Calculated properties

Experiment gives Si3N4 (β, P63) a formation enthalpy of -852 kJ/mol.
Q: What does r²SCAN give for Si3N4 (space group Pnma)?
A: The ΔE$_f$ is -1.2 eV/atom.

Task: estimate the r2SCAN+rVV10 result for KYI3 (space group P6322).
Answer: ΔE$_f$ -1.5 eV/atom

Task: estimate the r²SCAN result for Nb$_3$TcH$_8$ (space group No. 221).
Answer: ΔE$_f$ -0.2 eV/atom

Q: What does r2SCAN+rVV10 give for KAuC$_3$ (space group No. 164)?
A: The ΔE$_f$ is -0.1 eV/atom.

Q: What does r²SCAN give for Zn(OH)Cl (space group Pmn21)?
A: The ΔE$_f$ is -1.3 eV/atom.

Q: What does r2SCAN+rVV10 give for InSbTe$_3$ (space group No. 160)?
A: The ΔE$_f$ is -0.3 eV/atom.

Q: What does r²SCAN give for (NH$_4$)$_3$Si$_4$H$_8$Cl$_3$ (space group No. 3)?
A: The ΔE$_f$ is -0.4 eV/atom.

Q: What does r²SCAN give for Ba$_2$AlSi$_3$ (space group No. 187)?
A: The ΔE$_f$ is -0.4 eV/atom.

Task: estimate the r²SCAN result for LiTiCuZn (space group No. 216).
Answer: ΔE$_f$ 0.0 eV/atom

Experimentally, AuPb2 (I4/mcm) has a formation enthalpy of -1.5 kcal/mol (298 K).
Q: What does r²SCAN give for AuPb$_2$ (space group No. 140)?
A: The ΔE$_f$ is -0.1 eV/atom.

Task: estimate the r²SCAN result for Na$_2$CuAlAs$_2$ (space group No. 72).
Answer: ΔE$_f$ -0.6 eV/atom

Task: estimate the r²SCAN result for Cs$_4$Th$_3$O$_8$ (space group No. 166).
Answer: ΔE$_f$ -2.8 eV/atom